{"formula": "gas-phase oxidative addition of Si2H6 to Ru(CH2CHCHCH2)(CO)2 to form Ru(CH2CHCHCH2)(SiH3)2(CO)2", "xc": "transition-state theory with Eckart tunneling on PBE0-D3(BJ)//ωB97X-D3(BJ)", "remark": "the same calculation in ωB97M-V missed its lab check on rates; overstated, as the saddle lies below the reactants; may be far slower at low pressure", "log10 of the bimolecular rate constant in cm³/(molecule·s) at 100 °C (high-pressure limit)": -11.6, "log10 of the bimolecular rate constant in cm³/(molecule·s) at 200 °C (high-pressure limit)": -12.4, "log10 of the bimolecular rate constant in cm³/(molecule·s) at 300 °C (high-pressure limit)": -12.9, "log10 of the bimolecular rate constant in cm³/(molecule·s) at 400 °C (high-pressure limit)": -13.2}
{"formula": "gallium(III) antimonide", "sg": "F-43m", "case": "In substituting for Ga at the (110) antiphase boundary, charge q = 0, vs. the same site in the bulk crystal", "xc": "HSE06 on r2SCAN geometries (VASP)", "remark": "not checked against measurements", "site energy ΔE with a coordination shell of 1 Ga and 3 Sb, 1.0 Å from the central plane of the planar defect [eV]": 0.069, "relative energy of the site adjacent to 4 antimony atoms at a distance of 3.3 Å from the middle of the fault [eV]": -0.004}